First-principles data

compound; symmetry; case; method; remark; result
β-Ga2O3; -; Fe-on-Ga substitution, Ga octahedral site, q=+1, 2 unpaired spins, no phonon scattering by free carriers, 1E20 cm-3, average over directions; HSE06 (partly with r2SCAN force constants) + T-matrix and Boltzmann transport; "the same calculation in r2SCAN missed its lab check on dopants that give free carriers; the defect's scattering is probably a little low; leaves out scattering by the defect's spin or reorientation; the change in the bonds probably reaches beyond the atoms calculated"; "lattice contribution to thermal conductivity at room temperature including boundary scattering with Lb = 20 nm 5.36 W m-1 K-1; lattice contribution to thermal conductivity at room temperature including boundary scattering with Lb = 100 nm 8.54 W m-1 K-1; lattice contribution to thermal conductivity at room temperature including boundary scattering with Lb = 1000 nm 12.8 W m-1 K-1"
OH-terminated amorphous SiO2 (4.1 OH nm⁻²); -; "reaction (O)2BCl* + H2O → (O)2B(OH)* + HCl (co-reactant's ligand exchange; following O-H* + BCl3 → O-BCl2* + HCl and then O-H* + O-BCl2* → (O)2BCl* + HCl; the grafted B is bonded to two O of the surface), slab area 1.45 nm² per cell"; transition-state theory on RPBE//r2SCAN+rVV10; "r2SCAN+rVV10 missed its lab check on barriers; one patch of a glass that a learned potential made"; "common logarithm of the reaction rate in s⁻¹ per open site under 1 Torr of reactant gas at 100 °C -11.1; common logarithm of the reaction rate in s⁻¹ per open site under 1 Torr of reactant gas at 200 °C -8.6; common logarithm of the reaction rate in s⁻¹ per open site under 1 Torr of reactant gas at 300 °C -7.1; common logarithm of the reaction rate in s⁻¹ per open site under 1 Torr of reactant gas at 400 °C -5.9"
gas-phase dissociation VEt4 → VEt3 + C2H5; -; -; B2GP-PLYP-D3(BJ)//ωB97X-D3(BJ); not checked against measurements; bond dissociation energy at 0 K 2.17 eV
corundum (Al2O3); -; interstitial Co atom, charge 0, spin 1/2, about C1 symmetry, nucleus: Co with 4 O at 1.91 to 2.24 Å and 1 Al at 2.07 Å, part of the defect and with the most spin; DD-PBE0 on HSE06 geometries; "not checked against measurements; this charge is never the stable one"; e²Qq/h (⁵⁹Co) -112 MHz
product complex of the gas-phase protolysis Ni(CH2CHCH2)Cp + CH3SH → Ni(CH2CHCH2)(CH3S) + CpH; -; S = 0; PBE0-D3(BJ)//ωB97X-D3(BJ); not checked against measurements; ΔH_298 with respect to the isolated reactants 3.3 kJ/mol
substitutional V on the Ni site in amorphous Ni55W45; -; mean of the per-site values; RPBE on r2SCAN geometries; "not checked against measurements; a learned potential made the glass; only 1 site gave a value; sites were chosen for an easy hop of the host's atom"; energy barrier for hopping into an adjacent Ni vacancy 0.13 eV
a-HfAl2O5; -; reaction Al-O + H2 → Al-H + H-O of one molecule with one Al-O bond, lowest value found among bonds of this type; r2SCAN on r2SCAN+rVV10 geometries; "the same calculation in r2SCAN+rVV10 missed its lab check on reaction energies; a learned potential made the glass; the search is unsure in glasses with a metal; the attacked bond doesn't fully break"; ΔE_rxn (vs. free molecule + empty glass, negative = favourable) 0.73 eV
dangling bond of C3≡Si• type near the Al2O3/4H-SiC(0001) interface; -; 0.8 Å into the 4H-SiC from interface 1, the Si face, (0001), of 4H-SiC against Al2O3, total charge 0, reaction: Si-H → H in one of that atom's back bonds; HISS; "one path at one site in one model; the same calculation in HSE06 missed its lab check"; "forward reaction barrier 3.60 eV; reverse activation energy 0.24 eV; reaction energy 3.37 eV"
dissociation of TaF4(NCO) into TaF3(NCO) and F in the gas phase; -; -; CCSD(T)//ωB97X-D3(BJ); not checked against measurements; bond dissociation energy at 0 K 5.96 eV
Si(001)-(2×1), otherwise clean, 1 subsurface C atom under the site; -; "reaction BH2* → BH* + H* (decomposition of an adsorbed fragment; the group's H moves to a surface Si atom that is three or more bonds from its site, and its B atom bonds to a surface Si atom that is two bonds from its site) at the two atoms of one dimer (Si-BH2 and Si-H), periodic surface cell, 2.36 nm²"; RPBE//r2SCAN+rVV10; "r2SCAN+rVV10 missed its lab check on barriers; a further reaction gives a lower product; may be too high, as neighbouring dimers tilt alike at a saddle; the surface rearranged as it relaxed"; reverse activation energy 1.03 eV
wurtzite AlN; -; Fe-on-Al substitution, charge -1, spin 2, about Cs symmetry, nucleus: Al with 4 N at 1.86 to 1.90 Å, 3.05 Å from the atom with the most spin; r2SCAN on HSE06 geometries; the isotropic part lacks core polarization; "²⁷Al Fermi contact coupling A_iso 3.35 MHz; ²⁷Al anisotropic hyperfine constant b (A∥ = a + 2b) 0.69 MHz"
free-standing (101) slab of polar orthorhombic (Pca21) Hf0.5Zr0.5O2 with 8 cation layers; -; polar axis: c, ordering: alternate Hf/Zr planes, surface substitution: O → NH, count on each face: 1 per 37 Å² cell; r2SCAN+rVV10; "not checked against measurements; it may have no barrier to the lower form; sensitive to the arrangement of H; only metastable"; electron potential energy in vacuum outside the positive polar surface minus that outside the negative one -1.60 eV
amorphous In-Ga oxide (In:Ga = 1:5); -; "Ga atom (bonded to 5 O; to 4 O without the defect; 3.76 Å from the defect) at an O vacancy (charge 0; the missing O was bonded to 3 Ga; nearest metals Ga at 1.4 Å, Ga at 1.7 Å, Ga at 2.1 Å, Ga at 3.1 Å and Ga at 3.6 Å)"; HSE06 on r2SCAN geometries; "such values missed their lab check; a learned potential made the glass"; ⁷¹Ga quadrupole coupling constant (C_Q) -16.6 MHz
gas-phase dissociation Sc(NMe2)2(OH)⁺ → Sc(NMe2)2 + OH⁺; -; -; ωB97M-V//ωB97X-D3(BJ); not checked against measurements; E_diss at 0 K 11.42 eV
amorphous Ga-Zn-O with Ga:Zn = 5:1; -; Ga atom (bonded to 4 O at 1.79 to 1.87 Å), defect-free quenched configuration #8; HSE06 on r2SCAN geometries; "such values missed their lab check; a learned potential made the glass; the sign means little, as η is near 1"; ⁷¹Ga quadrupole coupling constant (C_Q) -15.8 MHz
monoclinic HfO2; P21/c; vanadium (V, which isn't a vacancy) on Hf's site, charge +2, spin 1/2, about C1 symmetry, nucleus: Hf with 7 O at 2.02 to 2.21 Å, 2.19 Å from the atom with the most spin; HSE06; "hardly checked against measurements for such a metal; a lower, rearranged state exists; the isotropic part lacks core polarization"; "isotropic component of the ¹⁷⁷Hf hyperfine tensor -16.0 MHz; dipolar ¹⁷⁷Hf hyperfine coupling constant T (A∥ = a_iso + 2T) -0.66 MHz"
amorphous Ga-Zn-O with Ga:Zn = 2:1; -; "O atom (bonded to 2 Ga and 1 Zn; 3.97 Å from the defect) at interstitial H (charge -1; as H on metal; nearest metals Ga at 1.5 Å, Ga at 2.6 Å, Ga at 2.8 Å, Ga at 3.1 Å and Zn at 3.1 Å)"; r2SCAN; "not checked against measurements; a learned potential made the glass; usually not the lowest form at this charge; includes a lasting rearrangement of the glass; without the cell's charged background, about 0.2 eV higher per unit of positive charge; with the core hole its sign may differ"; "ΔEB(O 1s, initial state) with respect to the pristine-film O average 0.21 eV; change in the atom's initial-state O 1s binding energy on introducing the defect -0.09 eV"
clean copper (100) surface; -; ordered monolayer of the sulfonic acid C10H5F17O3S (R-SO3H → RSO3* + ½ H2, R = 1H,1H,2H,2H-perfluorodecyl), molecules packed at 2.25 per nm², 1 to a cell; BEEF-vdW on rev-vdW-DF2 geometries; "this kind of calculation missed its lab check; such changes were mostly too negative"; work-function modification Δϕ due to the coating -0.89 eV
an O vacancy with 2 N in place of 2 O beside it near the interface of Al2O3 on Si(001); -; 0.2 Å into the amorphous Al2O3 from interface 1, the upper (001) face of Si against Al2O3; HISS; "one site in one model; includes a wider rearrangement of the stack; not checked against measurements"; passivation ΔE referenced to molecular N2 and O2, midgap Fermi level of Si, negative if exothermic 8.37 eV
O/W(110) (2×1), θ = 0.5 ML, threefold-hollow adsorption; -; recoil ejection of O from the surface, one trajectory, outermost O atom with 3 O-W bonds to the surface given 9.075 eV at 50° from the outward surface normal, random unshadowed azimuth, cell area 1.13 nm², T = 0 K; r2SCAN molecular dynamics; -; "normal kinetic energy of the O atom at 8.17 fs 2.36 eV; normal kinetic energy of the O atom at 20.85 fs 0.92 eV; normal kinetic energy of the O atom at 38.23 fs 0.50 eV; normal kinetic energy of the O atom at 60.04 fs 0.58 eV; normal kinetic energy of the O atom at 77.02 fs 0.60 eV; normal kinetic energy of the O atom at 97.14 fs 0.57 eV"
Ti(cyclo[CCHCHCHCHCH]) adsorbed on Si/Ti-terminated C54-TiSi2(131) (axes a < b < c); -; -; optB88-vdW//rev-vdW-DF2; the same calculation in rev-vdW-DF2 missed its lab check; formation energy referenced to solid Ti and gas-phase CH4 and H2 4.84 eV
surface reaction Ni(C2H5)Cl_ads → NiCl_ads + C2H5_ads on Ni2Al3(10-11), Al termination; -; -; harmonic transition-state theory on r2SCAN+rVV10//rev-vdW-DF2; the same calculation in rev-vdW-DF2 missed its lab check on barriers; "log10(kf/s⁻¹) at 200 °C 6.3; log10(kf/s⁻¹) at 300 °C 7.4; log10(kf/s⁻¹) at 400 °C 8.1; log10 of the reverse rate constant in s⁻¹ at 300 °C, per site at unit coverages 4.8"
HCHO* → CH2* + O* step on the (0001) facet of Ru precovered with 1.3 hfac per nm²; -; 1.59 nm² cell, hfac: hexafluoroacetylacetonate; r2SCAN+rVV10//rev-vdW-DF2; the same calculation in rev-vdW-DF2 missed its lab check on clean surfaces' barriers; "forward activation barrier from the adsorbed reactant 0.92 eV; reverse activation energy relative to the separately adsorbed products 2.31 eV"
diamond (C); -; substitutional Mg dopant adjacent to an interstitial H atom, charge 0, Cs symmetry, atom: the defect's Mg, with 1 H and 10 C as neighbours; r2SCAN; may depend on the cell's size and k-points; "on-site IFC along the stiffest principal axis (rest of the lattice fixed) 42.5 eV/Å²; on-site force constant along the intermediate principal axis (all other atoms fixed) 42.1 eV/Å²; smallest eigenvalue of the on-site force-constant matrix with all other atoms held fixed 14.4 eV/Å²"